ZnPbSe₂ (P4/mmm, no. 123) by PET-OMat-S (machine-learned potential) -> formation energy -0.33 eV per atom
Cu₂NaKC₄ (P4/mmm, no. 123) by PBEsol -> formation energy 0.42 eV per atom